DFT results

| compound | space group | theory | result |
|---|---|---|---|
| CuTa2Se6 | C2/m | r2SCAN+rVV10 | electrons per atom (filled shells, Cu 3d) 9.5; band centre from the Fermi level (filled shells, Cu 3d) -3.55 eV; electrons per atom (filled shells, Ta 5d) 3.8; electrons per atom (filled shells, Se 4p) 4.4; band centre from the Fermi level (filled shells, Se 4p) -3.38 eV |
| Cs2Ce2PaS6 | C2/m | r2SCAN+rVV10 | electrons per atom (filled shells, Pa 5f) 1.8; band centre from the valence band top (filled shells, Pa 5f) -1.34 eV; electrons per atom (filled shells, S 3p) 4.7; band centre from the valence band top (filled shells, S 3p) -3.38 eV |
| Ti4NbC3N2 | R-3m | DFT-r2SCAN | electrons per atom (filled shells, Ti 3d) 2.5; band centre from the Fermi level (filled shells, Ti 3d) -3.91 eV; electrons per atom (filled shells, Nb 4d) 3.7; band centre from the Fermi level (filled shells, Nb 4d) -4.28 eV; electrons per atom (filled shells, C 2p) 3.3; band centre from the Fermi level (filled shells, C 2p) -4.02 eV |
| L12 ScPt3 | - | DFT-r2SCAN | electrons per atom (filled shells, Sc 3d) 1.9; band centre from the Fermi level (filled shells, Sc 3d) -3.08 eV; electrons per atom (filled shells, Pt 5d) 8.9; band centre from the Fermi level (filled shells, Pt 5d) -3.38 eV |
| BaNiH6 | R-3m | DFT-r2SCAN | electrons per atom (filled shells, Ba 5p) 6.0; band centre from the valence band top (filled shells, Ba 5p) -11.01 eV; electrons per atom (filled shells, Ni 3d) 8.7; band centre from the valence band top (filled shells, Ni 3d) -1.33 eV; electrons per atom (filled shells, H 1s) 1.3; band centre from the valence band top (filled shells, H 1s) -1.92 eV |
| LaAuGa3 | I4mm | DFT-r2SCAN | electrons per atom (filled shells, La 5d) 2.1; band centre from the Fermi level (filled shells, La 5d) -2.49 eV; electrons per atom (filled shells, La 4f) 0.2; band centre from the Fermi level (filled shells, La 4f) -1.65 eV; electrons per atom (filled shells, Au 5d) 9.5; band centre from the Fermi level (filled shells, Au 5d) -5.48 eV |
| PdPtTe4 | P2/m | r2SCAN+rVV10 | electrons per atom (filled shells, Pd 4d) 9.1; band centre from the Fermi level (filled shells, Pd 4d) -3.85 eV; electrons per atom (filled shells, Pt 5d) 8.8; band centre from the Fermi level (filled shells, Pt 5d) -4.22 eV; electrons per atom (filled shells, Te 5s) 1.9; band centre from the Fermi level (filled shells, Te 5s) -11.85 eV |
| Sr4LaY3Te8 | R-3m | r2SCAN+rVV10 | electrons per atom (filled shells, Te 5p) 4.9; band centre from the Fermi level (filled shells, Te 5p) -4.09 eV |
| Co2(TeO3)F2 | Pnma | r2SCAN+U | electrons per atom (filled shells, Co 3d) 7.2; band centre from the valence band top (filled shells, Co 3d) -2.37 eV; electrons per atom (filled shells, Te 5s) 1.4; band centre from the valence band top (filled shells, Te 5s) -8.25 eV; electrons per atom (filled shells, Te 5p) 1.9; band centre from the valence band top (filled shells, Te 5p) -4.50 eV |
| Ni19Ge12 | C2 | DFT-r2SCAN | electrons per atom (filled shells, Ni 3d) 8.9; band centre from the Fermi level (filled shells, Ni 3d) -2.27 eV; electrons per atom (filled shells, Ge 4s) 1.5; band centre from the Fermi level (filled shells, Ge 4s) -9.62 eV; electrons per atom (filled shells, Ge 4p) 3.0; band centre from the Fermi level (filled shells, Ge 4p) -4.42 eV |
| Ba8Cr3N8 | C2/m | DFT-r2SCAN | electrons per atom (filled shells, Ba 5p) 6.0; band centre from the valence band top (filled shells, Ba 5p) -13.87 eV; electrons per atom (filled shells, Cr 3d) 4.6; band centre from the valence band top (filled shells, Cr 3d) -3.12 eV; electrons per atom (filled shells, N 2p) 4.3; band centre from the valence band top (filled shells, N 2p) -3.43 eV |
| C6Te2F12 | P21/c | r2SCAN+rVV10 | electrons per atom (filled shells, F 2p) 5.1; band centre from the valence band top (filled shells, F 2p) -6.28 eV |
| Ti4GaAl5 | P4/m | DFT-r2SCAN | electrons per atom (filled shells, Ti 3d) 3.0; band centre from the Fermi level (filled shells, Ti 3d) -1.49 eV; electrons per atom (filled shells, Ga 4s) 1.1; band centre from the Fermi level (filled shells, Ga 4s) -6.98 eV; electrons per atom (filled shells, Ga 4p) 2.5; band centre from the Fermi level (filled shells, Ga 4p) -3.13 eV |
| CrAu5 | Amm2 | DFT-r2SCAN | electrons per atom (filled shells, Cr 3d) 5.0; band centre from the Fermi level (filled shells, Cr 3d) -1.62 eV; electrons per atom (filled shells, Au 5d) 9.7; band centre from the Fermi level (filled shells, Au 5d) -4.44 eV |
| Na2Co2(C2O4)3·2H2O | P21/c | r2SCAN+U+rVV10 | electrons per atom (filled shells, Co 3d) 7.2; band centre from the valence band top (filled shells, Co 3d) -2.11 eV; electrons per atom (filled shells, H 1s) 0.4; band centre from the valence band top (filled shells, H 1s) -7.81 eV; electrons per atom (filled shells, C 2p) 1.9; band centre from the valence band top (filled shells, C 2p) -6.86 eV |
| La7CoBr12 | R-3 | r2SCAN+rVV10 | electrons per atom (filled shells, La 5d) 1.9; band centre from the valence band top (filled shells, La 5d) -3.16 eV; electrons per atom (filled shells, La 4f) 0.2; band centre from the valence band top (filled shells, La 4f) -2.74 eV; electrons per atom (filled shells, Co 3d) 7.7; band centre from the valence band top (filled shells, Co 3d) -2.14 eV |
| C4H8Br2CdN8 | P21/c | r2SCAN+rVV10 | electrons per atom (filled shells, H 1s) 0.5; band centre from the valence band top (filled shells, H 1s) -7.73 eV; electrons per atom (filled shells, Br 4p) 5.7; band centre from the valence band top (filled shells, Br 4p) -1.15 eV |
| BaPd3Bi2 | C2/m | DFT-r2SCAN | electrons per atom (filled shells, Ba 5p) 6.0; band centre from the Fermi level (filled shells, Ba 5p) -13.62 eV; electrons per atom (filled shells, Pd 4d) 9.4; band centre from the Fermi level (filled shells, Pd 4d) -2.63 eV; electrons per atom (filled shells, Bi 6s) 1.8; band centre from the Fermi level (filled shells, Bi 6s) -11.13 eV |
| Sr2MgIr3Ga4 | P-4m2 | DFT-r2SCAN | electrons per atom (filled shells, Ir 5d) 8.3; band centre from the Fermi level (filled shells, Ir 5d) -2.40 eV; electrons per atom (filled shells, Ga 4s) 1.3; band centre from the Fermi level (filled shells, Ga 4s) -6.76 eV; electrons per atom (filled shells, Ga 4p) 2.4; band centre from the Fermi level (filled shells, Ga 4p) -2.97 eV |
| Y2Ni3RhGe4 | P-4m2 | DFT-r2SCAN | electrons per atom (filled shells, Ge 4s) 1.4; band centre from the Fermi level (filled shells, Ge 4s) -9.35 eV; electrons per atom (filled shells, Ge 4p) 3.0; band centre from the Fermi level (filled shells, Ge 4p) -3.69 eV |
| BaCo2(PO4)2 | R-3 | r2SCAN+U | electrons per atom (filled shells, Ba 5p) 6.0; band centre from the valence band top (filled shells, Ba 5p) -11.16 eV; electrons per atom (filled shells, Co 3d) 7.2; band centre from the valence band top (filled shells, Co 3d) -2.85 eV; electrons per atom (filled shells, P 3p) 1.1; band centre from the valence band top (filled shells, P 3p) -5.98 eV |
| Y2Rh6BC | Fm-3m | DFT-r2SCAN | electrons per atom (filled shells, C 2p) 3.1; band centre from the Fermi level (filled shells, C 2p) -5.70 eV |
| NaBi5Ta4O18 | Cm | DFT-r2SCAN | electrons per atom (filled shells, Bi 6s) 1.8; band centre from the valence band top (filled shells, Bi 6s) -7.85 eV; electrons per atom (filled shells, Bi 6p) 1.3; band centre from the valence band top (filled shells, Bi 6p) -3.34 eV; electrons per atom (filled shells, Ta 5d) 2.3; band centre from the valence band top (filled shells, Ta 5d) -3.80 eV |
| CsRb2SbCl6 | R3 | r2SCAN+rVV10 | electrons per atom (filled shells, Sb 5p) 1.9; electrons per atom (filled shells, Cl 3p) 5.6; band centre from the valence band top (filled shells, Cl 3p) -1.93 eV |